Computed values

We ran DD-PBE0 on HSE06 geometries on a defect pair of an arsenic-on-germanium substitution and hydrogen at an interstitial site (As_Ge–Hᵢ) in rutile germanium(IV) oxide [P4₂/mnm] (charge +1, spin 1/2, about C1 symmetry, nucleus: O with 2 Ge at 1.87 to 1.90 Å and 1 As at 1.97 Å, 1.97 Å from the atom with the most spin) (remark: this charge is never the stable one) and found that its isotropic part of the ¹⁷O hyperfine tensor is -110 MHz, its uniaxial hyperfine constant b of the oxygen-17 nucleus (A∥ = a + 2b) is -13.5 MHz, its ¹⁷O CQ is 8.08 MHz and its local spin population from Voronoi analysis is 0.085 electrons.

When a niobium-on-gallium substitution (Nb_Ga) in monoclinic gallium sesquioxide (charge +1, spin 1/2, on the Ga site with 6 O at a mean 2.00 Å, about Cs symmetry, nucleus: O with 3 Ga at 1.88 to 2.08 Å and 1 Nb at 2.14 Å, 2.14 Å from the atom with the most spin, mean of 2 alike) is calculated with r²SCAN on HSE06 geometries (remark: in a test radical the isotropic part was over 25% off the all-electron value), the isotropic part of the ¹⁷O hyperfine tensor is -4.68 MHz and the uniaxial hyperfine constant b of the oxygen-17 nucleus (A∥ = a + 2b) is -2.32 MHz.

When a defect pair of a niobium-on-zirconium substitution and a native oxygen interstitial (Nb_Zr–Oᵢ) in monoclinic zirconium(IV) oxide [P2₁/c] (charge -2, spin 1/2, about C1 symmetry, nucleus: O with 3 Zr at 2.15 to 2.25 Å and 1 Nb at 2.33 Å, 2.33 Å from the atom with the most spin) is calculated with PBEsol on HSE06 geometries, the isotropic part of the ¹⁷O hyperfine tensor is -0.77 MHz, the uniaxial hyperfine constant b of the oxygen-17 nucleus (A∥ = a + 2b) is -2.08 MHz, the ¹⁷O CQ is -0.83 MHz and the local spin population from Voronoi analysis is 0.023 electrons.

We ran DD-PBE0 on HSE06 geometries on a defect pair of a silicon-on-hafnium substitution and hydrogen at an interstitial site (Si_Hf–Hᵢ) in HfZrO₄ (hafnium zirconate) [Pc] (polar orthorhombic phase, Hf and Zr in alternate (001) planes, charge 0, spin 1/2, about C1 symmetry, nucleus: O with 1 H at 1.00 Å, 2 Zr at 2.17 to 2.29 Å and 1 Hf at 2.22 Å, 2.81 Å from the atom with the most spin) (remark: this charge is never the stable one) and found that its isotropic part of the ¹⁷O hyperfine tensor is -64.0 MHz, its uniaxial hyperfine constant b of the oxygen-17 nucleus (A∥ = a + 2b) is -15.2 MHz, its ¹⁷O CQ is -5.43 MHz and its local spin population from Voronoi analysis is 0.085 electrons.

We ran r²SCAN on HSE06 geometries on S on O's site next to Sn on Si's site in alpha-quartz SiO2 [P3221] (charge +1, spin 1/2, about C1 symmetry, nucleus: O with 2 Si at 1.61 to 1.62 Å, 2.99 Å from the atom with the most spin) (remark: in a test radical the isotropic part was over 25% off the all-electron value) and found that its isotropic part of the ¹⁷O hyperfine tensor is -6.76 MHz and its uniaxial hyperfine constant b of the oxygen-17 nucleus (A∥ = a + 2b) is -3.44 MHz.

We ran DD-PBE0 on HSE06 geometries on a defect pair of an yttrium-on-hafnium substitution and an yttrium-on-hafnium substitution (Y_Hf–Y_Hf) in ferroelectric orthorhombic hafnium(IV) oxide (charge -1, spin 1/2, about C1 symmetry, nucleus: O with 3 Hf at 2.05 to 2.28 Å, 2.37 Å from the atom with the most spin) (remark: this charge is never the stable one; the electron may be partly the host's own) and found that its isotropic part of the ¹⁷O hyperfine tensor is -34.3 MHz, its uniaxial hyperfine constant b of the oxygen-17 nucleus (A∥ = a + 2b) is -43.0 MHz, its ¹⁷O CQ is -4.19 MHz and its local spin population from Voronoi analysis is 0.261 electrons.

We ran r²SCAN on HSE06 geometries on a titanium-on-hafnium substitution (Ti_Hf) in tetragonal HfSiO₄ (hafnium(IV) silicate) [I4₁/amd] (charge -2, spin 1, about Cs symmetry, nucleus: O with 1 Si at 1.60 Å, 1 Hf at 2.05 Å and 1 Ti at 2.30 Å, 2.3 Å from the atom with the most spin, mean of 2 alike) (remark: in a test radical the isotropic part was over 25% off the all-electron value) and found that its isotropic part of the ¹⁷O hyperfine tensor is -3.12 MHz and its uniaxial hyperfine constant b of the oxygen-17 nucleus (A∥ = a + 2b) is 0.46 MHz.

We ran DD-PBE0 on HSE06 geometries on a defect pair of a carbon-on-aluminum substitution and a magnesium-on-aluminum substitution (C_Al–Mg_Al) in sapphire (aluminum(III) oxide) (charge +3, spin 3/2, about C1 symmetry, nucleus: O with 3 Al at 1.86 to 2.00 Å, 2.77 Å from the atom with the most spin) (remark: the ground state is unsure) and found that its isotropic part of the ¹⁷O hyperfine tensor is -20.5 MHz, its uniaxial hyperfine constant b of the oxygen-17 nucleus (A∥ = a + 2b) is -38.7 MHz, its ¹⁷O CQ is -11.7 MHz and its local spin population from Voronoi analysis is 0.746 electrons.

We ran DD-PBE0 on HSE06 geometries on a defect pair of a germanium-on-yttrium substitution and a hafnium-on-yttrium substitution (Ge_Y–Hf_Y) in cubic yttrium sesquioxide (charge -1, spin 1/2, on the Y site with 6 O at a mean 2.28 Å and the Y site with 6 O at a mean 2.28 Å, about C1 symmetry, nucleus: O with 1 Hf at 2.05 Å and 2 Y at 2.26 to 2.27 Å, 3.18 Å from the atom with the most spin) and found that its isotropic part of the ¹⁷O hyperfine tensor is -11.8 MHz, its uniaxial hyperfine constant b of the oxygen-17 nucleus (A∥ = a + 2b) is -2.58 MHz and its local spin population from Voronoi analysis is 0.025 electrons.

We ran PBEsol on HSE06 geometries on a defect pair of a nitrogen-on-oxygen substitution and a titanium-on-magnesium substitution (N_O–Ti_Mg) in cubic MgO (magnesium monoxide) [Fm-3m] (charge +2, spin 1/2, about C2v symmetry, nucleus: O with 6 Mg at 2.05 to 2.11 Å, 3.05 Å from the atom with the most spin, mean of 4 alike) and found that its isotropic part of the ¹⁷O hyperfine tensor is 0.11 MHz, its uniaxial hyperfine constant b of the oxygen-17 nucleus (A∥ = a + 2b) is -2.19 MHz, its ¹⁷O CQ is 0.23 MHz and its local spin population from Voronoi analysis is 0.012 electrons.

We ran r²SCAN on HSE06 geometries on Zn on Ti's site in tetragonal SrTiO3 [I4/mcm] (charge -1, spin 1/2, about C1 symmetry, nucleus: O with 1 Ti at 1.96 Å, 1 Zn at 2.15 Å and 3 Sr at 2.51 to 3.01 Å, with the most spin) (remark: this charge is never the stable one; some of the distortion may be the host's own; in a test radical the isotropic part was over 25% off the all-electron value) and found that its isotropic part of the ¹⁷O hyperfine tensor is -60.1 MHz and its uniaxial hyperfine constant b of the oxygen-17 nucleus (A∥ = a + 2b) is -72.4 MHz.

We ran HSE06 on Cu on Zn's site next to Sn on Zn's site in wurtzite ZnO [P63mc] (charge +2, spin 1/2, about C1 symmetry, nucleus: O with 1 Cu at 1.89 Å and 3 Zn at 1.95 to 2.01 Å, 1.89 Å from the atom with the most spin) and found that its isotropic part of the ¹⁷O hyperfine tensor is -18.5 MHz, its uniaxial hyperfine constant b of the oxygen-17 nucleus (A∥ = a + 2b) is -11.8 MHz, its ¹⁷O CQ is -1.01 MHz, its EFG asymmetry (Vxx − Vyy)/Vzz is 0.84, its local spin population from Voronoi analysis is 0.064 electrons and its s contribution to the site's PAW-sphere spin magnetisation is 0.003 electrons.